Computed values

PET-MAD-S 1.6 (machine-learned potential) predicts that NbRu2 [No. 227] (remark: without LO-TO splitting) has a maximum zone-center phonon frequency (no LO-TO splitting) of 312 1/cm.

DFT-PBEsol gives CuGaOTe [No. 156] (under an applied pressure of 4.5 GPa) a volumetric change of -5.445 %.

DFT-PBEsol gives Ag2FBr [No. 38] (remark: doubtful) a unit-cell edge length c of 11.45 Å.

PET-OMAD-S (machine-learned potential) gives Ta2O5 [No. 59] (uniaxial strain ∥ [010]: -2.25%, transverse dimensions constant) (remark: doubtful) an E_strained − E_unstrained of 8.035 meV atom⁻¹ and a uniaxial stress (tension positive) of -8.278 GPa.